DFT results

Task: estimate the r2SCAN+U and HSE06 result for calcium iron tantalum oxide (CaFeTaO5) [C2/c].
Answer: frequency ω of the strongest infrared-active mode 528 cm⁻¹, integrated intensity of the strongest infrared absorption band 1897 km/mol, total infrared intensity 10066 km/mol and highest LO frequency of the IR-active modes 825 cm⁻¹

Q: What does r2SCAN meta-GGA give for gallium tin oxide (Ga4SnO8) [C2/m] (temp. 600 K)?
A: The wavenumber below which vibrational modes carry 50% of the heat current is 77 cm⁻¹ and the wavenumber below which vibrational modes carry 90% of the heat current is 220 cm⁻¹.

Q: What does HSE06 + spin-orbit coupling give for lithium molybdenum sulfide (LiMoS2) [P-1]?
A: The undoped Seebeck coefficient at 900 K in the density-of-states scattering model is -627 uV/K.

Q: What does r2SCAN meta-GGA give for niobium selenide (Nb3Se4) [P63/m]?
A: The S11 + S12 at 0 K is 9.40 1/TPa, the S13 at 0 K is -3.36 1/TPa and the S33 at 0 K is 8.37 1/TPa.